1. Ru(PF₃)₂ on the Al/Ru-terminated (110) surface of RuAl: rev-vdW-DF2 (remark: this method missed its lab check; a pose with a barely broken bond is lower; some starts fell apart, so it may be short-lived) formation energy (against Ru(s), HF(g), PH3(g) and H2(g)) -4.60 eV